Simulation summary

According to r²SCAN, Hf5TaMo4Re2 (Amm2) has a bulk modulus of 199 GPa.

At the r²SCAN level, FeCo7 (Fm-3m, no. 225) shows a formation energy of 0.0 eV per atom.

At the r2SCAN, from the optical spectrum level, Sc3SiN2 (P63/mmc, no. 194) shows a plasma energy of the free electrons of 3.60 eV.

According to r²SCAN, TiRhPt6BeSi (Imm2, no. 44) has a net magnetic moment of 0.0 μB per atom.

According to r2SCAN+U, wulfenite (PbMoO4) (I41/a) has a net magnetic moment of 0.0 μB per atom.

According to r²SCAN, Hf2TlC (P63/mmc) has a volume of 18 Å³ per atom.

According to r²SCAN, the Mn2B2H (1 0 5) surface (I41/amd, no. 141) has a surface energy of 1.0 J/m².

At the HSE06 level, Pb2HfTiO6 (R3, no. 146) shows a volume of 19 Å³ per atom.

According to r²SCAN, GaO (gallium monoxide) (Aea2, no. 41) has a calculated least direct gap of 2.30 eV.

According to linear response in r2SCAN, BaZn5 (P6/mmm, no. 191) (spin-orbit: if heavy) has an electron-phonon coupling λ of 0.70.

At the r²SCAN level, V2MnCo2NiSb3 (Imm2, no. 44) shows a bulk modulus of 127 GPa.

According to r²SCAN, Y3GeSi5 (P-62m, no. 189) has a formation energy of -0.5 eV per atom.